Within rVV10, alpha-HgI2 in P42/nmc is found to have a hole eff. mass (directional harmonic avg.) of 0.358 m₀, an arithmetic mean of the Voigt and Reuss shear moduli of 5.20 GPa, an isotropic Young's modulus in the Voigt–Reuss–Hill (VRH) scheme of 14.19 GPa, an elastic constant C11 of 30.81 GPa and an elastic constant C12 of 7.90 GPa. Measurements on HgI2 (P42/nmc) find a shear modulus of 5.85 GPa (tetragonal, 293 K, Hill average from single-crystal constants, ultrasonic pulse). Measurements on HgI2 (phase not stated) find a hole mass of 1.03 m_e (single crystal, in the basal plane, 1.2 K, cyclotron resonance).